DFT results

crystal & space group & theory & real part ε$_{1}$ of the complex permittivity for 633 nm light & imaginary part of the dielectric function at 633 nm \\
\hline
PdTi$_{2}$As$_{2}$ & P6$_{3}$/mmc & r2SCAN & 3.4 & 18 \\